Simulation summary

* CaCdSi2O6 [C2/c]: PBEsol lowest optical phonon at the zone centre (negative if imaginary) 74.60 cm⁻¹, mean electronic relative permittivity 3.292, long-wavelength refractive index (mean over directions) 1.815
* Tl2MoO6 [P-31m, #162], cell parameters taken from In2MoO6: PBEsol lowest optical phonon at the zone centre (negative if imaginary) -51.88 cm⁻¹, mean electronic relative permittivity 8.816, long-wavelength refractive index (mean over directions) 2.969